DFT results

Ga2AlTe3 (space group C2/m)
functional: r²SCAN+rVV10
remark: without LO-TO splitting
ω_max(Γ): 371 cm^-1

AgInAl4Se8 (space group C2)
functional: r²SCAN+rVV10 and r²SCAN
remark: signs depend on the cell's orientation
piezoelectric coefficient d34: -5.4 pC/N
piezoelectric coefficient d36: -2.4 pC/N

rock-salt KF, holes
functional: r²SCAN with spin–orbit coupling
remark: The holes are so heavy that they may hop rather than move in bands, which the calculation assumes
peak τ-scaled power factor σS²/τ at 300 K: 41 ×10¹⁰ W/(m K² s)
peak τ-scaled power factor σS²/τ at 600 K: 50 ×10¹⁰ W/(m K² s)
peak τ-scaled power factor σS²/τ at 900 K: 46 ×10¹⁰ W/(m K² s)

Lu2CdSe4 (space group Fd-3m), at a temperature of 300 K
functional: r²SCAN+rVV10
phonon frequency below which 50% of the heat is carried for a grain size of 100 nm: 35 cm^-1
phonon frequency below which 90% of the heat is carried for a grain size of 100 nm: 105 cm^-1